Formula & Space group & Method & Critical temperature for superconductivity with Coulomb parameter μ* = 0.10 [K] & Critical temperature for superconductivity with Coulomb parameter μ* = 0.16 [K] \\
\hline
Hf$_4$AlC$_2$S & No. 187 & PBEsol with spin–orbit coupling & 0.00 & 0.00 \\
PtSi & No. 63 & PBEsol with spin–orbit coupling & 0.00 & 0.00 \\
Ni$_8$Ge$_2$B$_3$ & No. 59 & DFT (PBEsol) & 0.00 & 0.00 \\
CaLaCuSi3 & Fmmm & r2SCAN meta-GGA & 1.0 & 0.15 \\
TaSi2 & I4/mmm & PBEsol with spin–orbit coupling & 0.00 & 0.00 \\
LaY$_2$Ni$_4$Al$_2$ & No. 12 & r2SCAN meta-GGA & 0.71 & 0.11 \\
SrAuIn3 & I4mm & r2SCAN meta-GGA & 0.58 & 0.12 \\
rock-salt ScBi & - & r2SCAN meta-GGA & 0.00 & 0.00 \\
LaRh & Cmcm & r2SCAN meta-GGA & 0.00 & 0.00 \\
VSiAs & No. 129 & r2SCAN meta-GGA & 0.00 & 0.00 \\
Zr$_2$CuSb$_3$ & No. 115 & r2SCAN meta-GGA & 0.36 & 0.00 \\
SrAlSi & No. 187 & r2SCAN meta-GGA & 6.2 & 3.5 \\